Relaxed structures from a DFT study of the aqueous equilibrium [Fe(H2O)6]³⁺ + C5H7NO4²⁻ ⇌ [Fe(C5H8NO4)(OH)(H2O)3]⁺ + 2 H2O; ligand, in any protonation state: L-glutamate

They can include metastable forms and fragments. Learned potentials proposed many of the starting structures.

A dissolved species (5 C, 1 Fe, 15 H, 1 N and 8 O atoms, charge +1, sextet), relaxed in B3LYP-D4 in a continuum of water:
30
pbc="F F F"
Fe 0.308 -1.984 0.627
N 0.822 3.208 -0.616
C -0.111 2.217 0.006
C -1.224 1.833 -0.983
C -0.867 0.759 -2.04
C -1.148 -0.636 -1.511
O -0.141 -1.401 -1.229
O -2.325 -0.987 -1.309
C 0.708 1.031 0.524
O 0.038 0.081 1.041
O 1.947 1.053 0.383
H 1.254 2.837 -1.475
H 0.323 4.073 -0.864
H -0.561 2.724 0.872
H -2.094 1.502 -0.4
H -1.536 2.756 -1.494
H 0.178 0.844 -2.371
H -1.515 0.913 -2.915
O 0.451 -2.108 2.755
O -1.77 -2.306 0.919
O 0.696 -3.777 0.355
O 2.367 -1.512 0.569
H 1.59 3.456 0.023
H 0.055 -1.362 3.237
H 0.083 -2.913 3.156
H -2.222 -1.916 0.12
H -2.147 -1.86 1.695
H 1.565 -4.122 0.615
H 2.435 -0.515 0.497
H 2.844 -1.888 -0.188

A dissolved species (5 C, 1 Fe, 13 H, 1 N and 7 O atoms, charge +1, sextet), relaxed in B3LYP-D4 in a continuum of water:
27
pbc="F F F"
Fe -0.418 -0.463 1.078
N -0.978 0.151 -0.907
C 0.059 -0.349 -1.835
C 1.153 0.703 -2.124
C 1.556 1.656 -0.98
C 2.088 0.992 0.276
O 1.186 0.557 1.125
O 3.29 0.88 0.505
C 0.624 -1.662 -1.266
O 0.342 -1.909 -0.02
O 1.299 -2.409 -1.971
H -1.875 -0.3 -1.102
H -1.132 1.158 -1.007
H -0.397 -0.616 -2.8
H 2.038 0.174 -2.506
H 0.789 1.34 -2.943
H 0.7 2.286 -0.693
H 2.34 2.32 -1.367
O -2.252 -1.527 1.27
O 0.041 -1.388 2.906
O -1.482 1.127 1.952
H -2.332 -2.304 0.691
H -3.078 -1.026 1.161
H 0.731 -0.966 3.446
H -0.692 -1.606 3.507
H -2.45 1.165 1.862
H -1.152 2.017 1.741

A dissolved species (5 C, 1 Fe, 13 H, 1 N and 7 O atoms, charge +1, sextet), relaxed in B3LYP-D4 in a continuum of water:
27
pbc="F F F"
Fe 0.537 0.254 1.372
N -0.139 1.64 -0.113
C -1.487 1.25 -0.584
C -1.454 0.396 -1.867
C -1.095 -1.096 -1.748
C 0.322 -1.417 -1.37
O 0.896 -1.02 -0.354
O 0.942 -2.212 -2.217
C -2.202 0.487 0.539
O -1.425 -0.075 1.411
O -3.43 0.389 0.549
H 0.52 1.725 -0.892
H -0.178 2.558 0.338
H -2.073 2.152 -0.81
H -2.465 0.434 -2.297
H -0.787 0.889 -2.591
H -1.729 -1.587 -0.99
H -1.31 -1.584 -2.706
O 0.956 -1.579 2.339
O 0.648 1.309 2.885
O 2.568 0.713 0.872
H 1.847 -2.409 -1.901
H 1.434 -1.524 3.184
H 1.404 -2.264 1.813
H 1.51 1.611 3.212
H 3.022 0.062 0.311
H 3.166 0.899 1.615

A dissolved species (5 C, 1 Fe, 15 H, 1 N and 8 O atoms, charge +1, sextet), relaxed in B3LYP-D4 in a continuum of water:
30
pbc="F F F"
Fe -0.222 0.681 -1.204
N -1.159 -1.685 1.28
C -0.448 -0.738 2.192
C 1.039 -1.105 2.337
C 1.916 -1.113 1.07
C 2.27 0.268 0.537
O 1.551 0.754 -0.434
O 3.22 0.899 1.011
C -0.689 0.719 1.767
O -0.477 1.606 2.592
O -1.107 0.928 0.562
H -0.976 -2.657 1.561
H -2.176 -1.545 1.328
H -0.909 -0.853 3.182
H 1.074 -2.114 2.776
H 1.467 -0.424 3.087
H 1.451 -1.709 0.273
H 2.864 -1.6 1.34
O -2.178 1.094 -2.031
O 0.489 0.713 -3.224
O -0.06 2.834 -1.431
O -0.444 -1.201 -1.324
H -2.913 0.797 -1.469
H -2.344 0.706 -2.907
H 0.255 -0.064 -3.758
H 0.274 1.491 -3.765
H -0.594 3.242 -2.132
H 0.845 3.162 -1.558
H -0.877 -1.576 0.261
H -1.143 -1.51 -1.922

A dissolved species (5 C, 1 Fe, 15 H, 1 N and 8 O atoms, charge +1, sextet), relaxed in B3LYP-D4 in a continuum of water:
30
pbc="F F F"
Fe 0.142 -1.734 0.965
N -0.511 3.441 0.028
C -1.114 2.088 -0.186
C -0.88 1.613 -1.63
C 0.527 1.057 -1.967
C 0.6 -0.431 -1.669
O 1.145 -0.802 -0.562
O 0.064 -1.237 -2.46
C -0.571 1.136 0.881
O -1.032 -0.056 0.838
O 0.283 1.551 1.683
H -0.922 4.128 -0.619
H 0.508 3.436 -0.124
H -2.195 2.205 -0.024
H -1.643 0.856 -1.859
H -1.096 2.468 -2.287
H 0.695 1.194 -3.044
H 1.317 1.597 -1.425
O -0.98 -2.71 -0.549
O 1.669 -3.227 0.779
O 1.404 -0.735 2.331
O -0.749 -2.678 2.289
H -1.278 -3.458 2.059
H 1.306 -1.046 3.246
H 2.497 -2.909 0.382
H -0.63 -2.381 -1.425
H 1.919 -3.678 1.603
H -0.67 3.777 0.987
H -0.896 -3.678 -0.551
H 1.091 0.213 2.312

A dissolved species (5 C, 1 Fe, 17 H, 1 N and 9 O atoms, charge +1, sextet), relaxed in B3LYP-D4 in a continuum of water:
33
pbc="F F F"
Fe -0.507 1.426 -1.24
N 0.575 -1.897 -0.735
C -0.566 -2.208 0.177
C -0.078 -2.588 1.579
C 0.81 -1.575 2.327
C 0.074 -0.354 2.847
O 0.198 0.774 2.17
O -0.606 -0.389 3.865
C -1.614 -1.082 0.12
O -1.496 -0.234 -0.847
O -2.528 -1.082 0.942
H 0.964 -0.931 -0.531
H 1.322 -2.597 -0.641
H -1.072 -3.091 -0.243
H 0.497 -3.521 1.479
H -0.965 -2.831 2.182
H 1.664 -1.266 1.707
H 1.215 -2.088 3.21
O 1.041 0.726 -0.178
O -1.428 2.286 0.508
O 0.558 0.596 -2.937
O 0.625 3.286 -1.366
O -1.746 2.17 -2.42
H -1.472 2.817 -3.088
H -1.077 1.876 1.327
H 1.917 1.114 -0.317
H 1.52 0.514 -2.826
H 1.586 3.241 -1.237
H 0.421 1.064 -3.776
H 0.489 3.802 -2.177
H -1.269 3.24 0.599
H 0.276 -1.896 -1.717
H 0.672 0.695 1.236

A dissolved species (5 C, 1 Fe, 15 H, 1 N and 8 O atoms, charge +1, sextet), relaxed in B3LYP-D4 in a continuum of water:
30
pbc="F F F"
Fe 0.133 0.55 1.74
N 0.289 1.394 -0.235
C -0.672 0.796 -1.188
C -0.019 0.31 -2.49
C 1.074 -0.77 -2.353
C 0.563 -2.108 -1.889
O -0.029 -2.815 -2.842
O 0.662 -2.53 -0.741
C -1.524 -0.282 -0.49
O -1.34 -0.434 0.776
O -2.351 -0.922 -1.147
H 0.143 2.403 -0.158
H 1.259 1.269 -0.537
H -1.397 1.576 -1.468
H -0.814 -0.046 -3.16
H 0.441 1.182 -2.979
H 1.534 -0.911 -3.341
H 1.863 -0.455 -1.656
O -0.477 -0.574 3.451
O 1.468 -0.975 1.267
O 1.426 1.591 2.561
O -1.382 2.025 2.177
H 2.388 -0.701 1.126
H 1.313 2.546 2.682
H -2.293 1.688 2.127
H -0.422 -0.111 4.304
H -1.372 -0.95 3.406
H -1.305 2.462 3.041
H -0.371 -3.654 -2.476
H 1.213 -1.554 0.493

A dissolved species (5 C, 1 Fe, 17 H, 1 N and 9 O atoms, charge +1, sextet), relaxed in B3LYP-D4 in a continuum of water:
33
pbc="F F F"
Fe -1.336 -1.303 1.369
N 2.455 0.963 -1.815
C 1.753 2.22 -1.399
C 0.434 2.37 -2.189
C -0.819 1.774 -1.534
C -0.721 0.336 -1.069
O -1.495 0.012 -0.093
O 0.067 -0.472 -1.608
C 1.533 2.218 0.128
O 1.714 1.115 0.724
O 1.161 3.292 0.64
H 3.262 0.76 -1.214
H 2.789 1.039 -2.784
H 2.427 3.048 -1.652
H 0.588 1.948 -3.195
H 0.249 3.443 -2.334
H -1.135 2.378 -0.672
H -1.655 1.813 -2.253
O -0.777 -2.744 2.858
O -0.014 0.006 2.316
O -2.874 -0.861 2.293
O 0.342 -2.209 0.359
O -2.347 -2.819 0.246
H 1.792 0.165 -1.767
H -1.503 -3.043 3.431
H -0.341 -3.551 2.535
H 0.675 0.474 1.741
H 0.46 -0.366 3.077
H -3.296 -1.5 2.888
H 0.387 -1.694 -0.495
H 1.187 -2.049 0.811
H -1.81 -3.591 0
H -3.154 -3.171 0.657

A dissolved species (5 C, 1 Fe, 13 H, 1 N and 7 O atoms, charge +1, sextet), relaxed in B3LYP-D4 in a continuum of water:
27
pbc="F F F"
Fe -0.263 -0.261 1.107
N 1.268 -0.509 -0.38
C 1.401 0.771 -1.107
C 0.555 0.811 -2.398
C -0.81 0.091 -2.388
C -1.796 0.56 -1.335
O -1.665 0.023 -0.144
O -2.679 1.38 -1.575
C 1.062 1.915 -0.135
O 0.461 1.565 0.965
O 1.351 3.077 -0.411
H 2.128 -0.718 0.135
H 1.111 -1.297 -1.014
H 2.449 0.932 -1.4
H 0.425 1.866 -2.683
H 1.148 0.341 -3.196
H -0.665 -0.992 -2.259
H -1.27 0.248 -3.373
O 1.188 -0.742 2.587
O -0.616 -2.334 1.112
O -1.53 0.178 2.722
H -2.487 0.095 2.568
H -1.486 -2.612 0.778
H 0.915 -1.335 3.308
H 1.609 0.024 3.011
H -0.455 -2.843 1.925
H -1.348 -0.234 3.583

A dissolved species (5 C, 1 Fe, 15 H, 1 N and 8 O atoms, charge +1, sextet), relaxed in B3LYP-D4 in a continuum of water:
30
pbc="F F F"
Fe 1.509 -0.353 0.616
N -0.991 -1.215 -2.177
C -1.208 0.242 -1.919
C -2.185 0.393 -0.723
C -1.99 1.622 0.166
C -0.713 1.582 0.993
O -0.245 0.411 1.264
O -0.152 2.633 1.36
C 0.15 0.943 -1.74
O 1.111 0.25 -1.221
O 0.252 2.117 -2.087
H -0.41 -1.374 -3.011
H -1.888 -1.693 -2.336
H -1.658 0.662 -2.826
H -3.205 0.401 -1.131
H -2.098 -0.504 -0.092
H -2.827 1.666 0.884
H -2.015 2.563 -0.401
O 2.327 1.548 1.152
O 0.333 -2.161 0.266
O 3.123 -1.174 0.225
O 1.704 -0.969 2.676
H -0.523 -1.672 -1.367
H 1.557 2.126 1.398
H 2.912 1.52 1.927
H -0.352 -2.329 0.936
H 0.864 -2.974 0.214
H 3.702 -1.497 0.933
H 0.882 -0.894 3.188
H 2.034 -1.87 2.828

A dissolved species (5 C, 1 Fe, 15 H, 1 N and 8 O atoms, charge +1, sextet), relaxed in B3LYP-D4 in a continuum of water:
30
pbc="F F F"
Fe -1.59 -1.658 0.823
N 1.532 1.429 -2.573
C 1.673 1.232 -1.098
C 0.631 2.112 -0.38
C 0.625 2.001 1.146
C 0.009 0.735 1.718
O -0.905 0.175 0.997
O 0.368 0.304 2.829
C 1.531 -0.242 -0.742
O 0.734 -0.921 -1.534
O 2.081 -0.695 0.249
H 0.609 1.12 -2.911
H 1.635 2.424 -2.817
H 2.688 1.549 -0.826
H 0.859 3.153 -0.653
H -0.368 1.879 -0.779
H 1.632 2.121 1.57
H 0.016 2.831 1.546
O -0.658 -2.1 2.667
O -3.278 -2.145 1.375
O -0.411 -2.747 -0.202
O -2.327 -0.998 -1.116
H 2.247 0.909 -3.101
H 0.389 -1.78 -1.057
H -1.282 -2.352 3.366
H -0.231 -1.235 2.951
H -3.726 -2.881 0.929
H 0.192 -3.3 0.319
H -1.622 -0.565 -1.629
H -3.052 -0.353 -1.068

A dissolved species with 12 outer waters (5 C, 1 Fe, 39 H, 1 N and 20 O atoms, charge +1, sextet), relaxed in B3LYP-D4 in a continuum of water:
66
pbc="F F F"
Fe 0.308 0.342 0.777
N 0.744 1.135 -1.186
C -0.191 0.673 -2.226
C 0.495 0.242 -3.534
C 1.532 -0.894 -3.423
C 0.954 -2.214 -2.975
O 0.26 -2.85 -3.883
O 1.112 -2.649 -1.829
C -1.137 -0.4 -1.664
O -1.024 -0.686 -0.416
O -1.97 -0.917 -2.424
H 0.788 2.162 -1.154
H 1.697 0.813 -1.365
H -0.854 1.515 -2.475
H -0.286 -0.035 -4.256
H 1.012 1.122 -3.945
H 1.977 -1.04 -4.418
H 2.342 -0.628 -2.73
O -0.381 -0.624 2.473
O 1.651 -1.241 0.393
O 1.725 1.321 1.574
O -1.198 1.743 1.078
H 2.578 -0.896 0.347
H 1.632 2.298 1.631
H -1.467 2.364 0.343
H -0.258 -0.103 3.31
H -1.313 -0.985 2.501
H -1.106 2.288 1.902
H -0.259 -3.659 -3.503
H 1.488 -1.732 -0.455
O -0.033 -4.805 -0.455
H -0.764 -4.291 -0.042
H 0.496 -4.109 -0.898
O -0.781 3.125 3.359
H -1.495 3.604 3.805
H -0.51 2.389 3.964
O -3.306 -3.249 -2.12
H -4.212 -3.191 -2.458
H -2.907 -2.348 -2.234
O 0.783 4.12 -0.844
H 1.191 4.875 -1.292
H 1 4.216 0.115
O 0.078 0.904 4.661
H 1.071 0.86 4.614
H -0.174 0.602 5.546
O -2.813 -1.715 2.61
H -2.729 -2.303 1.817
H -3.526 -1.096 2.393
O 2.669 0.706 4.015
H 2.39 0.919 3.083
H 3.271 1.421 4.271
O 1.281 4.067 1.845
H 1.914 4.628 2.316
H 0.537 3.898 2.472
O -2.097 -3.1 0.391
H -1.671 -2.259 0.096
H -2.719 -3.298 -0.341
O -1.187 -4.783 -2.993
H -0.811 -4.995 -2.106
H -2.029 -4.313 -2.779
O 3.949 0.215 0.531
H 4.197 0.614 -0.317
H 3.251 0.812 0.907
O -1.834 3.432 -0.879
H -2.406 4.151 -0.569
H -0.93 3.827 -0.953

A dissolved species with 12 outer waters (5 C, 1 Fe, 39 H, 1 N and 20 O atoms, charge +1, sextet), relaxed in B3LYP-D4 in a continuum of water:
66
pbc="F F F"
Fe -0.503 -1.354 -0.054
N 0.566 3.698 -0.944
C -0.678 2.936 -0.634
C -1.456 2.594 -1.909
C -0.856 1.515 -2.838
C -1.307 0.122 -2.449
O -0.419 -0.694 -1.959
O -2.5 -0.202 -2.571
C -0.338 1.756 0.286
O -1.105 0.747 0.247
O 0.674 1.839 1.025
H 1.306 3.103 -1.383
H 0.357 4.494 -1.588
H -1.309 3.61 -0.031
H -2.475 2.303 -1.617
H -1.561 3.531 -2.476
H 0.241 1.567 -2.869
H -1.23 1.699 -3.856
O -0.934 -1.559 1.925
O -2.472 -1.848 -0.458
O 0.231 -3.068 -0.333
O 1.478 -0.626 0.353
H 0.979 4.099 -0.081
H -0.441 -0.947 2.544
H -0.911 -2.492 2.293
H -2.743 -1.355 -1.273
H -3.167 -1.697 0.249
H 0.8 -3.403 0.398
H 1.407 0.305 0.674
H 1.958 -0.577 -0.522
O -4.313 -1.416 1.394
H -3.97 -0.571 1.781
H -4.24 -2.071 2.106
O 2.626 -1.586 2.66
H 3.57 -1.398 2.774
H 2.392 -1.252 1.763
O -1.711 -4.947 0.197
H -2.573 -4.586 -0.06
H -1.058 -4.272 -0.117
O -0.883 -4.086 2.739
H -1.307 -4.479 1.942
H 0.078 -4.216 2.567
O 2.298 -0.529 -2.192
H 1.326 -0.469 -2.334
H 2.477 -1.49 -2.328
O 1.594 4.364 1.734
H 1.391 3.405 1.701
H 2.561 4.415 1.787
O 1.73 -4.05 1.862
H 2.398 -4.749 1.805
H 2.185 -3.258 2.236
O 0.489 0.16 3.388
H 1.329 -0.344 3.34
H 0.57 0.83 2.679
O -3.184 0.949 2.15
H -2.436 0.883 1.52
H -2.771 0.911 3.026
O 2.135 -3.268 -2.307
H 1.427 -3.234 -1.613
H 2.828 -3.831 -1.93
O 2.754 2.237 -2.037
H 3.529 2.416 -1.484
H 2.711 1.259 -2.102
O -0.058 5.892 -2.641
H 0.568 6.63 -2.573
H -0.055 5.656 -3.582

A dissolved species with 12 outer waters (5 C, 1 Fe, 41 H, 1 N and 21 O atoms, charge +1, sextet), relaxed in B3LYP-D4 in a continuum of water:
69
pbc="F F F"
Fe -1.175 -1.189 -0.071
N 3.431 0.881 -2
C 2.839 2.234 -1.788
C 1.724 2.514 -2.819
C 0.315 2.056 -2.429
C 0.142 0.583 -2.127
O -0.86 0.277 -1.384
O 0.939 -0.268 -2.585
C 2.355 2.394 -0.338
O 2.301 1.367 0.389
O 2.032 3.559 0.01
H 4.015 0.598 -1.206
H 4.021 0.876 -2.865
H 3.654 2.954 -1.944
H 2.028 2.073 -3.78
H 1.687 3.6 -2.977
H -0.062 2.623 -1.566
H -0.377 2.281 -3.259
O -1.146 -2.961 1.004
O 0.729 -0.828 0.806
O -2.138 -0.138 1.147
O -0.021 -2.447 -1.488
O -2.897 -1.856 -1.032
H 2.681 0.177 -2.125
H -1.773 -3.175 1.75
H -0.277 -3.383 1.152
H 1.235 -0.017 0.559
H 0.692 -0.848 1.804
H -1.974 0.842 1.104
H 0.479 -1.759 -2.013
H 0.645 -2.971 -0.99
H -2.731 -2.564 -1.71
H -3.595 -2.205 -0.414
O -2.068 -3.66 -2.852
H -1.189 -3.415 -2.482
H -2.202 -4.587 -2.6
O 4.981 1.004 -4.349
H 4.732 0.333 -5.005
H 5.929 0.861 -4.202
O -3.046 -3.434 2.795
H -3.778 -3.284 2.145
H -3.161 -4.334 3.135
O -1.862 2.559 1.024
H -1.069 2.959 1.473
H -2.629 2.959 1.46
O 2.508 5.825 -1.466
H 2.692 6.502 -0.799
H 2.343 5.001 -0.947
O -2.072 -0.947 3.726
H -2.129 -0.595 2.799
H -2.429 -1.853 3.633
O 0.599 -0.915 3.477
H -0.374 -0.994 3.682
H 1.029 -1.683 3.881
O 0.343 3.642 2.17
H 0.951 3.692 1.391
H 0.76 2.933 2.71
O -4.731 -2.659 0.8
H -4.951 -1.735 1.099
H -5.565 -3.065 0.519
O 1.544 -3.496 0.523
H 1.716 -2.559 0.74
H 2.373 -3.975 0.674
O 1.904 1.545 3.145
H 1.444 0.706 3.36
H 2.096 1.476 2.181
O -4.821 -0.085 1.506
H -4.955 0.07 2.454
H -3.834 -0.072 1.381
